| Compound | Symmetry | Case | Theory | Result |
|---|---|---|---|---|
| Al5Cu3Ni4MnTi | R3m | - | DFT (r2SCAN) | volume 12.4 Å³/atom |
| AgAu$_{3}$Bi$_{2}$ | R$\bar{3}$m | - | r²SCAN+rVV10 | net magnetic moment 0.00 μB/atom |
| Zn$_{3}$Al$_{5}$Re$_{4}$O$_{11}$N$_{5}$(11$\bar{2}$0) surface | R3m | - | DFT (r2SCAN) | surface energy 2.26 J/m2 |
| TbIr2P(210) | No. 62 | - | DFT (r2SCAN) | work function 4.00 eV |
| Pt$_{5}$Cd$_{3}$ | Pmmm | B in an interstitial position (B$_{i}$) | DFT (r2SCAN) | binding energy of one added B atom 1.66 eV; volume that one added B atom takes up 9.2 Å³; change of the cell's net moment with one B atom added 0.00 μB |
| CsPd$_{4}$As$_{2}$ | R$\bar{3}$m | - | DFT (r2SCAN) | formation energy -0.41 eV/atom |
| Sr$_{2}$BeSb$_{2}$ | Ibam | - | r²SCAN+rVV10 | volume 29.8 Å³/atom |
| Nb3Ni2Si | Fd-3m | - | DFT (r2SCAN) | mean energy of a set of vacancies 2.38 eV |